{"formula": "a free-standing (010) film of 6 cation layers cut from polar orthorhombic (Pca21) ZrO2", "case": "polar axis c, with 4 H2O taken up on each face per 27 Å² cell", "xc": "one-shot HSE06 on r2SCAN+rVV10 orbitals and geometries", "remark": "this method missed its lab check; some molecules are loosely bound and turn easily; sensitive to the arrangement of H; the k-mesh can miss a band edge", "ionisation energy (from the bulk band edge, face with the higher vacuum level) [eV]": 8.49, "ionisation energy (from the bulk band edge, face with the lower vacuum level) [eV]": 7.03}
{"formula": "a free-standing (011) film of 6 cation layers cut from polar orthorhombic (Pca21) HfO2", "case": "polar axis c, with 1 × (F⁻ added on the positive face and O replaced by F on the negative face) per 37 Å² cell", "xc": "one-shot HSE06 on r2SCAN+rVV10 orbitals and geometries", "remark": "this method missed its lab check; the k-mesh can miss a band edge", "ionisation energy (from the bulk band edge, polarization's positive face) [eV]": 9.44, "ionisation energy (from the bulk band edge, polarization's negative face) [eV]": 7.48}
{"formula": "freestanding (100)-oriented tetragonal Hf0.5Zr0.5O2 (P42/nmc) thin film with a thickness of 12 cation layers", "case": "indexed on a 3.6 × 3.6 × 5.2 Å cell, Hf and Zr in alternate planes, bare", "xc": "one-shot HSE06 on r2SCAN+rVV10 orbitals and geometries", "remark": "not checked against measurements; it may have no barrier to the lower form; only metastable; the k-mesh can miss a band edge", "ionisation energy (face with the higher vacuum level) [eV]": 6.88, "ionisation energy (face with the lower vacuum level) [eV]": 6.05, "electron affinity (face with the higher vacuum level) [eV]": 2.30, "electron affinity (face with the lower vacuum level) [eV]": 1.46, "computed band gap (counting any surface states) [eV]": 4.58}